{"compound": "ZrNb3Mo2N6", "space_group": "No. 156", "method": "DFT (PBEsol)", "density of states within about 0.4 eV of the Fermi energy [states/eV per atom]": 0.374}
{"compound": "Ti2CoNi3Si6", "space_group": "No. 38", "method": "DFT (PBEsol)", "formation enthalpy [eV/atom]": -0.52}
{"compound": "AuAlSe2", "space_group": "P63/mmc", "method": "SevenNet-0 (machine-learned potential)", "volume per atom [Å3/atom]": 24.0}
{"compound": "ordered W0.5Mo0.5S2", "system": "2D sheet, ε_yy = +1.5%, other strain components zero, y in-plane and ⊥ shortest lattice vector", "method": "DFT (PBE)", "strain energy [meV atom⁻¹]": 2.844, "uniaxial stress (tension positive) [N/m]": 1.969}